KAgO2 [C2/m] by SevenNet-l3i5 (machine-learned potential) → shear modulus (Hill average) 16.11 GPa, Young's modulus (Hill average) 42.41 GPa, energy relative to the Pmmm structure -2.49 meV/atom, Poisson's ratio (Hill average) 0.317, longitudinal speed of sound in a polycrystal 3.755 km/s, transverse speed of sound in a polycrystal 1.946 km/s
InSc2CSn [P4/mmm], on the lattice of AgSc2CSn by HSE06 → density of states within about 0.2 eV of the Fermi level 0.276 states/eV per atom
KC2N2I [C2/m], +1% [010] uniaxial strain by DD-RSH-CAM → calculated band gap 7.85 eV
tantalum tin platinum sulfide (TaSn2PtS8) [P2/m], (001) biaxial strain, ε = +1% by r²SCAN+rVV10 → volume 21.7 Å³/atom
Bi2GdO4Cl [P4/mmm], (001) biaxial strain, ε = -3% by r2SCAN → lowest optical phonon at the zone centre (negative if imaginary) 61.82 cm⁻¹
AgPO3 [R-3] by HSE06 → calculated smallest direct gap 2.881 eV
intermetallic Sc3HfAg4 [I4/mmm], 50% unlike-species pairs, I4/mmm ordering by AM05 (remark: doubtful: it includes the strain energy of another functional's geometry) → energy relative to the P4/mmm order 6.754 meV/atom
SrCd6Zn4 [P-6m2] by HISS → calculated band gap 0.00 eV